Calculated properties

When Ba2PbS3 [P-3m1] (P3m1 ordering, 33% unlike pairs) is calculated with r2SCAN meta-GGA, the mean atomic volume is 31 A^3/atom.

We ran PET-OMat-S (machine-learned potential) on copper germanium selenide (Cu2GeSe3) [Cmc2_1] and found that its VRH shear modulus G is 23.83 GPa, its VRH Young's modulus is 63.09 GPa, its Hill-averaged Poisson ratio is 0.324, its polycrystalline P-wave velocity is 4.106 km/s, its transverse sound velocity vt of the polycrystalline aggregate is 2.097 km/s and its Debye temperature derived from elastic moduli is 248.5 K. When Cu2GeSe3 (Imm2) is measured, the transverse speed of sound is 2.41 km/s (298 K, ultrasonic). When Cu2GeSe3 (high-temperature cubic, F-43m) is measured, the longitudinal speed of sound is 4.02 km/s (polycrystal, ultrasonic). When Cu2GeSe3 (tetragonal) is measured, the Debye temperature is 168 K (300 K).

We ran r2SCAN meta-GGA on AlFeSn [I4mm] (lattice fixed to that of FeAlGe) and found that its transverse sound velocity vt of the polycrystalline aggregate is 3.591 km/s and its Debye temperature derived from elastic moduli is 509.7 K.

When RaCr2Bi2 [I4/mmm] (at 0.5 GPa) is calculated with TM, the DOS near EF (about ±0.2 eV) is 0.569 states/eV per atom and the highest spin moment of any atom is 3.725 μ_B.

We ran r2SCAN+rVV10 on CrNi4Te6Zr [Pm] (remark: doubtful) and found that its net magnetization is 0.0 Bohr magnetons per atom.

When CoAg [P4/nmm] is calculated with DFT (PBEsol), the wavenumber of the lowest-lying optical phonon at the Brillouin zone centre (negative if imaginary) is 94.10 cm^-1.

We ran r2SCAN meta-GGA on ordered Cu2Zn0.5Hg0.5SnSe3Te [Cm] (+1.5% strain applied along the [010] axis) and found that its lattice constant a is 11.58 angstrom, its cell parameter along the b axis is 8.415 angstrom, its c-axis lattice parameter is 8.339 angstrom, its volumetric mass density is 6.077 g cm⁻³, its ⟨dNN⟩ is 2.482 angstrom and its minimum first-shell coordination distance d_min of Sn is 2.573 angstrom.

We ran HSE06+D3(BJ) on Zr5S4Se6 [P3m1] (remark: doubtful: it includes the strain energy of another functional's geometry) and found that its formation energy from the elements is -1.7 eV per atom.

We ran r2SCAN+D3(BJ) on C10H2F4O2S [P-1] (at 1 GPa) and found that its wavenumber of the lowest-lying optical phonon at the Brillouin zone centre (negative if imaginary) is 55.53 cm^-1.

When CoIn5La [P4/mmm] (+1.5% shear, axes [100] and [001]) is calculated with DFT (PBEsol), the DOS near EF (about ±0.2 eV) is 0.385 states/eV per atom, the elastic strain energy is 0.569 meV/atom and the shear stress is 0.539 GPa.

When TaTiCo4Al2 [P4/mmm] is calculated with DFT (PBEsol), the formation energy from the elements is -0.6 eV per atom.

We ran DFT-LDA on C18H4F4N4S4 [P-1] and found that its calculated band gap is 1.2 eV.